Calculated properties

compound, symmetry, system, functional, remark, result
diamond cubic Si, Fd-3m, "Sn on Si's site next to interstitial Si, charge +2, atom: Si with 9 Si at 2.47 to 2.83 Å and 1 Sn at 2.84 Å, part of the defect", PBEsol ΔSCF on r2SCAN geometries, such values missed their lab check; one k-point can split like atoms by about 0.3 eV; the frozen core may make Si's shifts 10 to 20% too large, change in silicon 2p binding energy from its perfect-crystal value 1.70 eV
a-GaZnO (Ga:Zn = 1:1), -, "Ga atom (bonded to 4 O; 3.49 Å from the defect) at interstitial H (charge -1; as H on metal; nearest metals Zn at 1.6 Å, Zn at 1.9 Å, Ga at 2.2 Å, Ga at 3.0 Å and Ga at 3.1 Å)", HSE06 on r2SCAN geometries, such values missed their lab check; a learned potential made the glass; usually not the lowest form at this charge, ⁷¹Ga C_Q -10.6 MHz
Ru(0001) with 1.0 Cl per nm² on its terrace, -, "etch step *RuO + *Cl → RuOCl(g) (the Ru is an adatom, and takes Cl from the terrace), 1.01 nm² cell", rev-vdW-DF2//r2SCAN+rVV10, not checked against measurements, "reaction energy to the adsorbed products, before desorption -0.04 eV"
low-density amorphous InGaZnO4 (5.53 g/cm³), -, "Zn atom (bonded to 4 O; to 5 O without the defect; 3.58 Å from the defect) at interstitial H (charge +1; as a hydroxyl; nearest metals Ga at 2.5 Å, In at 2.7 Å, In at 2.7 Å, In at 2.8 Å and Zn at 3.1 Å)", HSE06 on r2SCAN geometries, such values missed their lab check; a learned potential made the glass, electric quadrupole interaction constant C_Q(⁶⁷Zn) -19.4 MHz